VMnRuPt in Pmmm was studied in r²SCAN, where its magnitude of the Mn quadrupole coupling constant equals 3.44 MHz, its highest ν_NQR(Mn) equals 0.978 MHz, its principal EFG component Vzz at the Ru site equals -5.71 ×10²¹ V/m², its (Vxx − Vyy)/Vzz at the Ru site equals 0.62, its magnitude of the Ru quadrupole coupling constant equals 63.5 MHz and its highest ν_NQR(Ru) equals 17.9 MHz. Within r²SCAN, orthorhombic SrO3 in #41 is found to have a stiffness coefficient c11 of 74.3 GPa, a stiffness coefficient c12 of 72.7 GPa, a stiffness coefficient c13 of 43.9 GPa, a stiffness coefficient c22 of 110 GPa, a stiffness coefficient c23 of 57.4 GPa and a stiffness coefficient c33 of 89.6 GPa.